Within r²SCAN ΔSCF on r²SCAN+rVV10 geometries, a C atom (in a molecule with no bond to the surface; bonded to 3 H and N; one of 4 alike) of intact adsorbed Zr(NEtMe)4 on a-SiO2 (4.1 Si-CH3/nm²) (0.69 nm⁻² coverage) (remark: not checked against measurements; one small patch, and a learned potential made the glass) is found to have a ΔE_B(C 1s) referenced to the mean of 4 C atoms bonded to 3 H and N in gas-phase TEMAZ of -0.71 eV, an initial-state part of the C 1s shift (relative to C bonded to 3 H and N in gaseous Zr(NEtMe)4, a mean over 4 such atoms) of -0.25 eV and a final-state (screening) part of the C 1s shift (relative to C bonded to 3 H and N in gaseous Zr(NEtMe)4, a mean over 4 such atoms) of -0.46 eV.
Al on Si's site next to F on C's site in 4H-SiC (P63mc) (4H polytype, charge 0, on the C site with 4 Si at 1.89 Å and the Si site with 4 C at 1.89 to 1.90 Å, atom: C with 3 Si at 1.85 to 1.86 Å and 1 Al at 1.93 Å, 1.9 Å from the defect) was studied in PBEsol ΔSCF on r²SCAN geometries (remark: such values missed their lab check), where its C 1s BE shift referenced to the same crystallographic site in the pristine host equals -0.58 eV and its C 1s XPS chemical shift vs. the mean of all carbon sites in the defect-free crystal equals -0.56 eV.
Within r²SCAN ΔSCF on r²SCAN+rVV10 geometries, a C atom (bonded to 3 H and Al) of intact adsorbed AlMeCl2 on hydroxylated m-HfO2(-111) with terminal and bridging OH coverages of 2.3 and 2.3 nm⁻² (0.76 nm⁻² coverage) (remark: not checked against measurements; a bond of the surface opens) is found to have a core-level C 1s binding-energy shift (relative to C bonded to 3 H and Al in gaseous AlMeCl2) of -2.60 eV, an initial-state part of the C 1s shift (relative to C bonded to 3 H and Al in gaseous AlMeCl2) of -1.62 eV and a final-state (screening) part of the C 1s shift (relative to C bonded to 3 H and Al in gaseous AlMeCl2) of -0.98 eV.
Within HSE06 ΔSCF on r²SCAN+rVV10 geometries, a C atom (bonded to 2 H and 2 C; one of 2 alike) of intact adsorbed BuNH2 on silicon (100) surface in the 2×1 reconstruction with one chlorine atom bonded to each dimer atom (0.85 nm⁻² coverage) (remark: not checked against measurements) is found to have a core-level C 1s binding-energy shift (relative to C bonded to 2 H and 2 C in gaseous BuNH2, a mean over 2 such atoms) of 0.35 eV.